Formula & Symmetry & System & Functional & Result \\
\hline
ScPt₂In₂ & Pmmn & (101)-oriented surface & the study of adsorption in HSE06 (starting from r2SCAN's structures) & adsorption energy of H by HSE06 -0.51 eV; adsorption energy of S by HSE06 -1.67 eV; adsorption energy of H less that of S by HSE06 1.17 eV \\
ZnTeO₄ & Pbcn & - & r2SCAN+rVV10 & density 6.42 g/cm³; energy above competing phases -30 meV/atom; cohesive energy 3.91 eV/atom \\
MgNiO3 & R3c & - & r2SCAN+U & shear modulus 112 GPa; Young's modulus 283 GPa \\
Rh₄Pd₄Zn₆Te & P4mm & (001)-oriented surface & the study of adsorption in HSE06+D4 (starting from r2SCAN's structures) & adsorption energy of H by HSE06+D4 -0.39 eV \\
LiBaAl₃N₄ & P4₂/m & - & G0W0@r2SCAN, before the exciton & theoretical band gap by G0W0, before the exciton 4.03 eV \\
ordered Mg₀.₂₅Hg₀.₇₅S & P4̄3m & - & r2SCAN+rVV10 & density 6.32 g/cm³; energy above competing phases 54 meV/atom; cohesive energy 2.60 eV/atom \\
Hf₃Si₄AsTe & Amm2 & - & r2SCAN & density 8.28 g/cm³; energy above competing phases 5 meV/atom; cohesive energy 5.47 eV/atom; states at Fermi level 0.19 per eV per atom \\
Rb4Tl2PbHg8CdS16 & P1 & - & r2SCAN+rVV10 & shear modulus 9 GPa; Young's modulus 22 GPa \\